[DFT (r2SCAN)] Mg5MnPt6 in Immm (remark: not the ground state): longitudinal speed of sound in a polycrystal = 4.357 km/s, transverse speed of sound in a polycrystal = 2.328 km/s, elastic Debye temperature = 311.4 K
[MACE-MPA-0 (machine-learned potential)] tetragonal Co1 Fe1 In1 in I4mm, #107: elastic constant C44 = 74.11 GPa, Poisson's ratio (Hill average) = 0.329, longitudinal speed of sound in a polycrystal = 4.526 km/s, transverse speed of sound in a polycrystal = 2.283 km/s, elastic Debye temperature = 312.1 K
[r²SCAN+rVV10] Au2SiSe2S in Cmc21: hole mass (harmonic mean over directions) = 0.834 m_e
[PET-MAD-S 1.6+D3(BJ) (machine-learned potential)] monoclinic Au1 Bi1 Te1 in C2/c, #15, (001) biaxial strain, ε = +0.8% (remark: doubtful: it relaxed to a cell whose proportions differ from the given one's by over 8%): energy relative to the unstrained cell = 0.878 meV/atom, mean in-plane stress, positive in tension = 0.591 GPa
[DFT-PBEsol] monoclinic C2 N1 Sc6 in C2/m, #12: density of states within about 0.2 eV of the Fermi level = 0.703 states/eV per atom
[DFT (LDA)] orthorhombic Ge4 H11 N1 O2 Te1 in Pmn2_1, #31: theoretical smallest direct gap = 2.540 eV
[hybrid DFT (HSE06)] monoclinic Cd5 Hg1 Se3 Te3 in Pm, #6: formation energy = -0.6 eV per atom
[DFT-PBEsol] rhombohedral Ag1 I1 O2 Sr2 in R-3m, #166: elastic constant C13 = 30.92 GPa, elastic constant C33 = 83.57 GPa, elastic constant C44 = 14.76 GPa, median energy of the optical transitions = 6.530 eV, Poisson's ratio (Hill average) = 0.336, longitudinal speed of sound in a polycrystal = 3.832 km/s
[DFT-PBEsol] WTi3O8 in Immm: magnetic moment = 0.1 μB per atom
[DD-r²SCANH] triclinic Al1 Br4 Hg1 in P-1, #2: theoretical smallest direct gap = 4.391 eV
[vdW-DF3-opt1] tetragonal Ge3 V1 Zr4 in I4/mcm, #140: volume = 18 Å³ per atom
[DFT (r2SCAN)] hexagonal Ag1 Cu2 In1 Ni2 in P-6m2, #187: theoretical band gap = 0.0 eV
[HSE06+D3(BJ)] C6H8N3O5Re in P-1, at 2 GPa: theoretical band gap = 4.3 eV
[hybrid DFT (HSE06)] hexagonal La1 Ni1 Sb1 in P6_3/mmc, #194: density of states within about 0.2 eV of the Fermi level = 0.236 states/eV per atom
[hybrid DFT (HSE06)] orthorhombic Pd1 Ta6 V2 in Immm, #71: theoretical band gap = 0.0 eV
[r²SCAN+D3(BJ)] hexagonal Al1 Ga1 Se2 in P-6m2, #187: onset of strong absorption (10 per μm) = 3.117 eV, reflectance at 589 nm = 23.76 %, refractive index at 589 nm = 2.901, extinction coefficient at 589 nm = 0.059, refractive index at 193 nm = 1.853, extinction coefficient at 193 nm = 2.303